Simulation summary

Compound & Symmetry & System & Theory & Result \\
\hline
B2CS & I-42d & B vacancy & r2SCAN with HSE06 band edges & (+/0) thermodynamic transition level above the valence band edge 0.12 eV; donor ionization energy (+/0) 2.10 eV; acceptor ionization energy (0/-) 0.66 eV; (0/-) thermodynamic transition level below the conduction band edge 1.56 eV \\
YF3 & P63/m & La on Y's site & HSE & acceptor ionization energy (0/-) 10.08 eV; (0/-) thermodynamic transition level below the conduction band edge 0.35 eV \\